Computed values

transition-state theory on optB88-vdW//r²SCAN+rVV10 run on a-HfO₂ with an OH site density of 6.7 sites/nm², reaction [C5H7O2]* + Ru(tmm)(CO)3 → [C5H7O2]Ru(tmm)(CO)2* + CO (Ru(tmm)(CO)3 = tricarbonyl(trimethylenemethane)ruthenium) at a full inhibitor layer of acetylacetone (enol) (bound by Hacac + OH* → C5H7O2* + H2O; 3.3 per nm²), less one molecule per cell,, 1.19 nm² surface unit cell, gas-phase pressure of 10 Pa (remark: not checked against measurements; one patch of a glass that a learned potential made; with estimated vibrations) finished: −kB d ln k_des/d(1/T) of the gaseous product at 250 °C = 0.17 eV, base-10 logarithm of the product desorption rate constant in s⁻¹ at 250 °C = 12.3
transition-state theory on r²SCAN+rVV10 run on amorphous SiO₂ with 1.4 free OH groups per square nanometre, ligand transfer O* + SOCl2 → O-SOCl* + Cl*, which hands Cl to a top Si atom (originally bonded to 4 O), cell area 1.45 nm² (remark: not checked against measurements; one patch of a glass that a learned potential made; the barrier may be largely the molecule's release from another site; the site is in a strained three-membered ring; the surface is metastable, as it has a lower form) finished: log10 of the rate per vacant site in s⁻¹ for barrier crossing from the gas phase, 1 Torr and 150 °C = -10.5, log10 of the rate per vacant site in s⁻¹ for barrier crossing from the gas phase, 1 Torr and 250 °C = -8.4, log10 of the rate per vacant site in s⁻¹ for barrier crossing from the gas phase, 1 Torr and 350 °C = -7.0, base-10 logarithm of the forward rate constant in s⁻¹ at 150 °C, with the adsorbed state as the initial state = -5.7, base-10 logarithm of the forward rate constant in s⁻¹ at 250 °C, with the adsorbed state as the initial state = -2.0, base-10 logarithm of the forward rate constant in s⁻¹ at 350 °C, with the adsorbed state as the initial state = 0.4
r2SCAN meta-GGA run on chlorine incorporated in place of oxygen in an amorphous In-Ga-O network (In-to-Ga ratio of 1 to 2), O site, d(O–Ga) = 1.88, 1.94, 2.03, 2.07 Å in the pristine structure (remark: a learned potential made the glass; not checked against measurements; one site in one model; includes a lasting rearrangement of the glass) finished: (+/-) level's depth below the conduction band minimum = -0.73 eV
RPBE//rev-vdW-DF2 run on I transfer from adsorbed cyclo[C(CH₂CH₃)(SiI)CHCHCHCH] to the Si-terminated IrSi(011) surface (indexed with b < a < c) to form adsorbed cyclo[C(CH₂CH₃)(Si)CHCHCHCH] (remark: the saddle has no imaginary mode on a rigid slab; the top lies below the separated reactants or products) finished: activation energy (Ea) relative to the adsorbed reactant state = -0.12 eV
r²SCAN+rVV10 run on lanthanum-doped ZrO₂, monoclinic P21/c polymorph, 12.5% cation-site substitution, 3.12% of O sites vacant as compensation, epitaxially strained to the (001) plane of the polar phase at 0% biaxial strain, in its own lowest-energy orientation, single Zr₂₈La₄O₆₂ SQS (remark: not checked against measurements) finished: theoretical band gap Eg (counting any defect levels) = 4.05 eV
transition-state theory on optB88-vdW//r²SCAN+rVV10 run on a-Al₂O₃ with an OH site density of 7.2 sites/nm², reaction Mo(MeCp)(CO)2(NO) → Mo(MeCp)(CO)(NO)* + CO (Mo(MeCp)(CO)2(NO) = dicarbonyl(methylcyclopentadienyl)(nitrosyl)molybdenum) at a full inhibitor layer of (dimethylamino)trimethylsilane (bound by SiMe3(NMe2) + H* → SiC3H9* + C2H7N; 2.7 per nm²), 1.11 nm² surface unit cell, gas-phase pressure of 10 Pa (remark: not checked against measurements; an unconfirmed saddle; one patch of a glass that a learned potential made; the slab has a lower form; with estimated vibrations) finished: log k (base 10, k in s⁻¹) for the surface reaction from the adsorbed state at 250 °C = -14.1
ωB97M(2)//PBE0-D3(BJ) run on gas-phase reaction HfF(OMe)3 → Hf(OMe)3 + F (remark: not checked against measurements) finished: enthalpy of bond dissociation at 298 K = 657.7 kJ mol⁻¹
ωB97M-V/SMD//B3LYP-D4 run on Si-Si cleavage reaction between F⁻(aq) and the Si(SiH₃)₂(OH)-SiH₃ cluster model of silicon, 3 additional explicit water molecules, 1 M etchant, associative mechanism (remark: this method missed its lab check) finished: G_rel of the reactant complex (RC) at 25 °C, with the infinitely separated reactants set to zero = 19.4 kJ mol⁻¹, Gibbs free energy of the first transition state (Si-F bond formation) relative to the separated reactants at 25 °C = 44.2 kJ mol⁻¹, relative Gibbs energy of the intermediate adduct (25 °C, separated reactants taken as zero) = 39.0 kJ mol⁻¹, free energy of the second transition state (Si–Si bond breaking with hydrogen transfer) with respect to the isolated reactants at 25 °C = 67.9 kJ mol⁻¹, ΔGPC relative to isolated reactants (T = 25 °C) = -53.0 kJ mol⁻¹
ωB97M-V//ωB97X-D3(BJ) run on gas-phase dissociative electron attachment e⁻ + Ir(iPr-amd)(CO)2 → Ir(iPr-amd)(CO)⁻ + CO, iPr-amd: N,N'-diisopropylacetamidinato (remark: not checked against measurements) finished: 0 K thermochemical limit for the reaction = 1.54 eV
r2SCAN meta-GGA run on Cl-decorated O vacancy near the interface of amorphous SiO₂ on amorphous InGaZnO₄ (interface model 2), in the amorphous SiO₂, 1.7 Å away from interface 1 (remark: one site in one model; a nearby site is lower; a lower state of another sort isn't counted; not checked against measurements) finished: binding energy of Cl relative to a free Cl atom (positive if bound), Fermi level at the CBM of amorphous InGaZnO₄ = 4.34 eV
PBE0-D3(BJ)//ωB97X-D3(BJ) run on gas-phase reaction HfCp2Cl2 + SiH3NHSiH3 → Hf(N(SiH3)2)Cp2Cl + HCl, second reactant: a molecular model of an imide bridge; surface modeled: silicon nitride (remark: not checked against measurements) finished: ΔHr(T = 298 K) = 82.1 kJ mol⁻¹
rev-vdW-DF2 run on SiHOC(CH₃)(CHC(CH₃)(O)) on Ru(10-11) (remark: some starts fell apart, so it may be short-lived) finished: Bader charge on the adsorbate (net) = -0.25 e, ΔΦ_ads at an area of 0.93 nm² per adsorbate = -0.69 eV, upper end of the adsorbate's harmonic vibrational spectrum = 3029 1/cm